Compound  Space group  Method  Remark  ΔE_mix vs. P63/mmc Li and P63/mmc Y [meV per atom]
LiY3 intermetallic  P6_3/mmc  WC  doubtful: it includes the strain energy of another functional's geometry  189.8